Relaxed structures from a DFT study of interstitial He at the 30° Shockley partial in Si (Fd-3m)

They can include metastable forms and reference structures, such as a clean host or a free molecule. Learned potentials proposed many of the starting structures, and made any amorphous part.

The defect in the dipole's cell (HeSi576, charge +2), relaxed in r2SCAN:
577
Lattice="20.5541 -18.8822 0.9265 19.5229 18.8822 -0.7957 0 0 15.3992" pbc="T T T"
Si 11.989 9.032 -0.319
Si 27.566 9.824 -0.266
Si 16.495 5.89 -0.153
Si 25.382 6.669 -0.179
Si 25.36 9.02 -0.187
Si 14.229 9.81 -0.202
Si 14.256 12.178 -0.179
Si 16.546 3.533 -0.086
Si 23.225 3.529 -0.076
Si 23.17 5.883 -0.129
Si 18.721 6.667 -0.126
Si 18.703 9.026 -0.141
Si 20.927 9.806 -0.138
Si 20.937 12.165 -0.107
Si 16.497 12.952 -0.116
Si 23.156 12.95 -0.136
Si 23.193 15.308 -0.065
Si 21.015 2.742 -0.05
Si 16.559 15.313 -0.036
Si 18.799 16.107 -0.017
Si 12.374 -0.408 0.141
Si 18.91 -0.396 0.081
Si 14.546 0.392 0.068
Si 21.117 0.386 0.058
Si 12.419 -2.776 0.266
Si 25.756 -2.747 0.25
Si 28.087 -6.657 0.402
Si 10.286 -6.034 0.436
Si 10.28 -3.725 0.436
Si 30.327 -3.446 0.442
Si 30.323 -5.835 0.503
Si 8.045 -6.725 0.553
Si 5.876 -2.769 0.667
Si 5.953 -0.388 0.845
Si 32.606 -2.72 0.851
Si 3.787 0.414 0.942
Si 39.551 -0.407 1.072
Si 37.358 0.397 1.13
Si 4.065 2.768 1.168
Si 6.331 3.535 1.243
Si 32.867 -0.381 1.346
Si 6.377 5.9 1.322
Si 33.118 3.603 1.443
Si 33.135 5.943 1.489
Si 8.625 6.652 1.52
Si 28.702 6.714 1.609
Si 28.687 9.053 1.631
Si 10.874 9.843 1.579
Si 9.182 -0.621 1.714
Si 10.946 2.698 1.68
Si 30.911 2.862 1.659
Si 13.132 5.883 1.679
Si 26.505 5.894 1.734
Si 15.353 9.032 1.736
Si 24.251 9.799 1.746
Si 24.349 2.744 1.848
Si 13.169 3.519 1.762
Si 26.55 3.539 1.783
Si 19.838 5.883 1.808
Si 15.363 6.669 1.757
Si 22.057 6.663 1.797
Si 22.035 9.018 1.784
Si 17.585 9.809 1.781
Si 17.604 12.17 1.812
Si 24.252 12.15 1.772
Si 19.833 12.953 1.825
Si 28.846 -0.376 1.933
Si 24.479 0.389 1.933
Si 17.675 2.746 1.861
Si 19.894 3.526 1.865
Si 19.887 15.312 1.904
Si 22.111 16.109 1.881
Si 15.591 -0.398 2.041
Si 22.271 -0.399 1.973
Si 11.242 0.372 2.038
Si 17.798 0.392 2.002
Si 17.964 -16.116 2.107
Si 20.188 -15.319 2.084
Si 20.176 -3.533 2.113
Si 15.722 -2.753 2.129
Si 22.394 -2.753 2.117
Si 20.241 -12.96 2.16
Si 15.823 -12.16 2.213
Si 22.47 -12.177 2.173
Si 15.822 -9.809 2.237
Si 22.488 -9.816 2.202
Si 18.038 -9.027 2.199
Si 24.72 -9.038 2.247
Si 18.014 -6.672 2.184
Si 24.709 -6.675 2.223
Si 13.568 -5.905 2.245
Si 20.232 -5.89 2.173
Si 13.522 -3.551 2.193
Si 26.903 -3.525 2.216
Si 26.941 -5.888 2.301
Si 9.167 -2.88 2.326
Si 29.128 -2.703 2.297
Si 30.912 0.607 2.298
Si 29.199 -9.848 2.403
Si 11.387 -9.066 2.352
Si 11.372 -6.727 2.372
Si 31.449 -6.657 2.463
Si 6.94 -5.955 2.496
Si 6.959 -3.615 2.544
Si 33.699 -5.909 2.666
Si 7.255 0.371 2.696
Si 33.75 -3.545 2.753
Si 36.016 -2.775 2.824
Si 2.718 -0.404 2.859
Si 0.525 0.401 2.917
Si 36.308 -0.424 3.058
Si 34.15 0.385 3.179
Si 7.476 2.711 3.152
Si 34.204 2.766 3.324
Si 32.028 6.714 3.432
Si 9.745 3.438 3.537
Si 29.795 3.713 3.545
Si 9.75 5.829 3.478
Si 29.788 6.022 3.546
Si 11.99 9.033 3.532
Si 11.985 6.652 3.578
Si 27.58 9.81 3.583
Si 14.312 2.739 3.727
Si 27.654 2.767 3.71
Si 16.489 5.886 3.698
Si 23.18 5.883 3.719
Si 18.716 6.665 3.724
Si 25.392 6.673 3.667
Si 18.702 9.025 3.708
Si 25.366 9.024 3.661
Si 14.228 9.813 3.651
Si 20.926 9.807 3.711
Si 14.251 12.181 3.679
Si 20.943 12.167 3.74
Si 16.493 12.953 3.741
Si 23.164 12.952 3.711
Si 27.702 0.4 3.827
Si 21.023 2.743 3.798
Si 16.539 3.527 3.766
Si 23.233 3.527 3.771
Si 16.551 15.313 3.826
Si 23.216 15.312 3.78
Si 18.788 16.106 3.841
Si 18.951 -0.394 3.917
Si 25.527 -0.398 3.905
Si 14.434 0.388 3.949
Si 21.158 0.389 3.895
Si 21.277 -16.114 4.005
Si 23.517 -15.319 4.024
Si 19.054 -2.749 4.027
Si 12.221 -0.426 4.047
Si 16.886 -15.313 4.055
Si 16.92 -12.956 4.123
Si 23.577 -12.958 4.102
Si 19.139 -12.171 4.093
Si 19.147 -9.813 4.121
Si 21.37 -9.032 4.124
Si 21.351 -6.673 4.106
Si 16.901 -5.892 4.109
Si 23.577 -5.896 4.133
Si 16.845 -3.538 4.054
Si 23.524 -3.539 4.064
Si 12.412 -2.772 4.123
Si 25.746 -2.746 4.103
Si 25.818 -12.183 4.164
Si 12.507 -9.835 4.249
Si 25.844 -9.816 4.185
Si 14.713 -9.03 4.17
Si 14.69 -6.679 4.159
Si 28.084 -9.037 4.301
Si 28.092 -6.657 4.251
Si 10.243 -5.914 4.292
Si 30.331 -5.839 4.35
Si 10.221 -3.552 4.299
Si 30.344 -3.451 4.286
Si 8.043 -6.725 4.405
Si 5.917 -2.788 4.509
Si 6.132 -0.426 4.633
Si 32.628 -2.735 4.668
Si 3.924 0.395 4.746
Si 30.938 0.614 4.741
Si 39.502 -0.409 4.966
Si 37.31 0.395 5.04
Si 4.084 2.759 5.008
Si 32.988 -0.407 5.057
Si 6.345 3.524 5.077
Si 6.385 5.893 5.163
Si 33.134 3.613 5.265
Si 33.141 5.95 5.335
Si 30.932 2.868 5.382
Si 8.63 6.65 5.365
Si 10.873 9.844 5.43
Si 10.918 2.685 5.545
Si 13.122 5.872 5.533
Si 28.696 6.722 5.507
Si 28.685 9.059 5.504
Si 13.154 3.504 5.616
Si 26.542 3.546 5.634
Si 26.498 5.9 5.591
Si 15.357 6.661 5.608
Si 22.058 6.663 5.642
Si 15.352 9.025 5.585
Si 22.034 9.018 5.632
Si 17.585 9.804 5.631
Si 24.25 9.798 5.595
Si 24.247 12.148 5.626
Si 28.982 -0.36 5.685
Si 17.679 2.748 5.707
Si 24.343 2.746 5.706
Si 19.896 3.528 5.711
Si 19.84 5.884 5.654
Si 17.609 12.165 5.66
Si 19.838 12.951 5.673
Si 19.897 15.31 5.748
Si 22.122 16.109 5.721
Si 15.626 -0.398 5.846
Si 17.823 0.394 5.822
Si 24.443 0.391 5.825
Si 20.183 -15.318 5.942
Si 22.244 -0.4 5.85
Si 17.958 -16.117 5.968
Si 20.238 -12.958 6.014
Si 22.467 -12.172 6.027
Si 18.013 -6.671 6.038
Si 20.23 -5.891 6.025
Si 13.529 -3.554 6.042
Si 20.173 -3.534 5.965
Si 15.727 -2.753 5.97
Si 22.39 -2.754 5.97
Si 11.086 0.353 5.987
Si 15.827 -12.155 6.059
Si 15.823 -9.805 6.087
Si 22.488 -9.811 6.053
Si 18.039 -9.025 6.05
Si 24.722 -9.031 6.098
Si 24.715 -6.667 6.072
Si 13.574 -5.908 6.088
Si 26.95 -5.877 6.147
Si 26.917 -3.51 6.061
Si 29.154 -2.69 6.133
Si 11.387 -9.068 6.177
Si 11.376 -6.73 6.173
Si 29.2 -9.849 6.251
Si 31.444 -6.655 6.317
Si 9.142 -2.87 6.304
Si 6.934 -5.957 6.351
Si 6.941 -3.619 6.424
Si 33.689 -5.899 6.523
Si 33.73 -3.531 6.612
Si 7.089 0.4 6.648
Si 35.992 -2.767 6.681
Si 2.783 -0.404 6.659
Si 0.589 0.4 6.732
Si 36.157 -0.404 6.945
Si 9.139 -0.618 6.958
Si 7.447 2.729 7.023
Si 33.949 0.417 7.065
Si 34.159 2.78 7.178
Si 9.743 5.834 7.332
Si 32.03 6.716 7.279
Si 9.73 3.447 7.394
Si 29.849 3.551 7.381
Si 29.828 5.91 7.389
Si 11.981 6.652 7.429
Si 11.989 9.031 7.381
Si 27.565 9.826 7.433
Si 16.495 5.89 7.547
Si 25.38 6.672 7.519
Si 25.359 9.022 7.511
Si 14.229 9.81 7.498
Si 14.255 12.178 7.522
Si 27.844 0.418 7.619
Si 14.326 2.739 7.574
Si 21.014 2.743 7.649
Si 27.659 2.765 7.552
Si 16.546 3.533 7.614
Si 23.223 3.53 7.622
Si 23.169 5.885 7.57
Si 18.721 6.667 7.574
Si 18.703 9.025 7.56
Si 20.927 9.806 7.562
Si 20.937 12.164 7.593
Si 23.156 12.95 7.564
Si 16.497 12.952 7.584
Si 23.194 15.308 7.635
Si 25.631 -0.395 7.724
Si 16.558 15.312 7.665
Si 18.799 16.106 7.683
Si 21.292 -16.114 7.849
Si 12.374 -0.408 7.84
Si 18.907 -0.396 7.778
Si 14.547 0.392 7.767
Si 21.112 0.387 7.754
Si 16.861 -15.32 7.908
Si 23.529 -15.321 7.865
Si 23.583 -12.96 7.946
Si 19.132 -12.175 7.945
Si 16.836 -3.535 7.905
Si 23.53 -3.533 7.911
Si 19.045 -2.751 7.878
Si 25.757 -2.745 7.949
Si 16.91 -12.96 7.974
Si 25.824 -12.19 8.009
Si 19.146 -9.815 7.972
Si 25.845 -9.82 8.033
Si 14.707 -9.033 8.021
Si 21.37 -9.032 7.974
Si 14.68 -6.682 8.012
Si 21.355 -6.672 7.955
Si 16.891 -5.891 7.961
Si 23.581 -5.892 7.981
Si 12.419 -2.776 7.966
Si 12.492 -9.819 8.1
Si 28.083 -9.038 8.149
Si 28.088 -6.657 8.102
Si 10.286 -6.033 8.136
Si 10.28 -3.725 8.135
Si 30.327 -3.443 8.142
Si 30.322 -5.834 8.203
Si 8.045 -6.724 8.253
Si 5.876 -2.77 8.368
Si 32.597 -2.718 8.536
Si 5.955 -0.389 8.546
Si 3.789 0.414 8.644
Si 39.552 -0.408 8.774
Si 37.359 0.396 8.833
Si 4.066 2.768 8.868
Si 6.332 3.535 8.943
Si 32.822 -0.38 8.996
Si 6.377 5.899 9.022
Si 33.115 3.607 9.142
Si 33.133 5.946 9.188
Si 8.625 6.652 9.22
Si 30.904 2.878 9.349
Si 28.699 6.72 9.31
Si 28.685 9.057 9.332
Si 10.874 9.843 9.279
Si 9.184 -0.621 9.414
Si 10.946 2.698 9.38
Si 13.132 5.883 9.379
Si 26.501 5.9 9.432
Si 15.353 9.032 9.436
Si 24.251 9.8 9.446
Si 24.345 2.746 9.546
Si 13.17 3.52 9.461
Si 26.544 3.547 9.479
Si 19.839 5.883 9.507
Si 15.363 6.669 9.457
Si 22.057 6.663 9.497
Si 22.035 9.018 9.484
Si 17.585 9.809 9.481
Si 17.604 12.17 9.512
Si 24.252 12.15 9.472
Si 19.833 12.953 9.525
Si 28.825 -0.378 9.623
Si 24.465 0.39 9.626
Si 17.675 2.746 9.561
Si 19.894 3.526 9.565
Si 19.887 15.312 9.604
Si 22.111 16.109 9.58
Si 15.591 -0.398 9.741
Si 22.262 -0.399 9.669
Si 11.243 0.372 9.738
Si 17.798 0.392 9.702
Si 17.965 -16.117 9.807
Si 20.189 -15.32 9.784
Si 20.174 -3.534 9.812
Si 15.722 -2.753 9.829
Si 22.392 -2.753 9.815
Si 20.241 -12.961 9.86
Si 15.822 -12.159 9.912
Si 22.47 -12.177 9.873
Si 15.822 -9.808 9.936
Si 22.487 -9.816 9.902
Si 18.037 -9.027 9.898
Si 24.719 -9.038 9.946
Si 18.014 -6.672 9.883
Si 24.708 -6.675 9.923
Si 13.568 -5.905 9.945
Si 20.232 -5.891 9.872
Si 13.523 -3.551 9.893
Si 26.9 -3.525 9.915
Si 30.885 0.619 9.949
Si 26.939 -5.888 10
Si 9.168 -2.88 10.026
Si 29.124 -2.703 9.996
Si 29.199 -9.848 10.102
Si 11.386 -9.065 10.052
Si 11.372 -6.727 10.072
Si 31.448 -6.658 10.161
Si 6.94 -5.955 10.197
Si 6.959 -3.616 10.244
Si 33.696 -5.905 10.364
Si 33.741 -3.54 10.447
Si 7.256 0.371 10.396
Si 36.009 -2.775 10.521
Si 2.718 -0.404 10.56
Si 0.525 0.4 10.618
Si 36.285 -0.422 10.75
Si 34.117 0.38 10.851
Si 7.476 2.711 10.852
Si 34.197 2.761 11.02
Si 32.027 6.714 11.131
Si 9.746 3.438 11.237
Si 29.79 3.715 11.243
Si 9.75 5.829 11.178
Si 29.785 6.023 11.245
Si 11.989 9.033 11.231
Si 11.985 6.652 11.278
Si 14.227 9.815 11.35
Si 27.581 9.81 11.285
Si 14.312 2.739 11.427
Si 27.646 2.774 11.404
Si 16.49 5.886 11.398
Si 23.18 5.883 11.419
Si 18.717 6.665 11.424
Si 25.392 6.674 11.368
Si 18.702 9.025 11.408
Si 25.366 9.025 11.361
Si 20.927 9.807 11.411
Si 14.249 12.185 11.377
Si 20.943 12.167 11.44
Si 16.491 12.954 11.439
Si 23.164 12.952 11.411
Si 27.667 0.407 11.5
Si 21.023 2.743 11.498
Si 16.539 3.527 11.466
Si 23.233 3.527 11.472
Si 16.546 15.314 11.524
Si 23.216 15.311 11.479
Si 18.785 16.106 11.539
Si 18.951 -0.394 11.618
Si 25.503 -0.401 11.597
Si 14.435 0.388 11.649
Si 21.157 0.389 11.596
Si 21.277 -16.114 11.705
Si 23.517 -15.319 11.724
Si 19.054 -2.75 11.727
Si 12.222 -0.426 11.747
Si 16.88 -15.317 11.752
Si 16.917 -12.959 11.821
Si 23.577 -12.959 11.802
Si 19.136 -12.173 11.792
Si 19.145 -9.814 11.821
Si 21.369 -9.034 11.823
Si 21.349 -6.675 11.806
Si 16.901 -5.892 11.809
Si 23.574 -5.898 11.832
Si 16.845 -3.538 11.753
Si 23.519 -3.541 11.762
Si 12.412 -2.772 11.823
Si 25.738 -2.747 11.799
Si 25.818 -12.184 11.864
Si 12.507 -9.836 11.949
Si 25.843 -9.816 11.885
Si 14.712 -9.03 11.87
Si 14.69 -6.68 11.859
Si 28.083 -9.038 12
Si 28.09 -6.658 11.95
Si 10.243 -5.913 11.993
Si 30.329 -5.841 12.048
Si 10.221 -3.552 11.999
Si 30.339 -3.453 11.984
Si 8.043 -6.725 12.106
Si 5.917 -2.788 12.209
Si 6.133 -0.426 12.333
Si 32.622 -2.733 12.369
Si 3.924 0.395 12.446
Si 30.911 0.606 12.389
Si 32.968 -0.402 12.744
Si 39.492 -0.408 12.662
Si 37.296 0.395 12.733
Si 4.084 2.759 12.707
Si 6.345 3.524 12.777
Si 6.385 5.893 12.863
Si 33.129 3.604 12.963
Si 33.138 5.943 13.033
Si 30.927 2.852 13.072
Si 8.63 6.65 13.065
Si 10.873 9.844 13.129
Si 10.918 2.685 13.245
Si 13.123 5.872 13.232
Si 28.698 6.717 13.21
Si 28.686 9.055 13.206
Si 28.938 -0.361 13.336
Si 13.154 3.504 13.316
Si 26.542 3.545 13.335
Si 26.498 5.899 13.291
Si 15.357 6.662 13.307
Si 22.059 6.663 13.342
Si 15.351 9.026 13.284
Si 22.034 9.018 13.332
Si 17.585 9.804 13.33
Si 24.25 9.797 13.296
Si 24.247 12.147 13.326
Si 17.68 2.747 13.407
Si 24.343 2.745 13.406
Si 19.897 3.527 13.412
Si 19.841 5.883 13.354
Si 17.608 12.166 13.359
Si 19.837 12.952 13.372
Si 19.895 15.311 13.446
Si 22.121 16.109 13.42
Si 15.627 -0.398 13.546
Si 17.824 0.393 13.523
Si 24.442 0.39 13.529
Si 20.18 -15.319 13.641
Si 22.244 -0.401 13.552
Si 17.954 -16.117 13.666
Si 20.237 -12.959 13.713
Si 22.466 -12.173 13.726
Si 18.037 -9.027 13.75
Si 18.012 -6.672 13.737
Si 20.229 -5.892 13.725
Si 13.529 -3.555 13.742
Si 20.172 -3.535 13.665
Si 15.727 -2.753 13.67
Si 22.389 -2.755 13.67
Si 11.086 0.353 13.686
Si 15.824 -12.158 13.758
Si 15.821 -9.808 13.787
Si 22.487 -9.812 13.752
Si 24.72 -9.033 13.798
Si 24.713 -6.669 13.771
Si 13.574 -5.908 13.788
Si 26.946 -5.881 13.846
Si 26.907 -3.514 13.758
Si 29.137 -2.693 13.822
Si 11.387 -9.069 13.878
Si 11.376 -6.731 13.873
Si 29.2 -9.85 13.951
Si 31.444 -6.656 14.015
Si 9.141 -2.87 14.004
Si 6.934 -5.957 14.051
Si 6.941 -3.619 14.123
Si 33.688 -5.897 14.223
Si 33.728 -3.528 14.315
Si 7.089 0.4 14.347
Si 35.99 -2.765 14.38
Si 2.78 -0.403 14.357
Si 0.584 0.4 14.428
Si 36.148 -0.401 14.642
Si 9.139 -0.617 14.657
Si 7.447 2.729 14.722
Si 33.938 0.414 14.769
Si 34.157 2.776 14.878
He 30.926 -0.614 15.015
Si 9.743 5.834 15.031
Si 32.031 6.712 14.979
Si 9.73 3.447 15.093
Si 29.855 3.533 15.083
Si 29.832 5.896 15.09
Si 11.981 6.652 15.129
Si 27.853 0.412 15.314
Si 14.326 2.739 15.273
Si 27.66 2.759 15.251
Si 25.638 -0.396 15.426
Si 21.29 -16.114 15.548
Si 16.858 -15.32 15.607
Si 23.528 -15.321 15.564
Si 23.583 -12.96 15.646
Si 19.131 -12.175 15.644
Si 16.836 -3.536 15.605
Si 23.529 -3.534 15.612
Si 19.046 -2.751 15.579
Si 16.909 -12.961 15.673
Si 25.824 -12.189 15.708
Si 19.146 -9.815 15.671
Si 25.845 -9.82 15.732
Si 14.706 -9.035 15.721
Si 21.37 -9.032 15.674
Si 14.68 -6.683 15.712
Si 21.354 -6.673 15.655
Si 16.891 -5.892 15.66
Si 23.581 -5.893 15.681
Si 12.492 -9.822 15.799
Si 28.083 -9.038 15.849
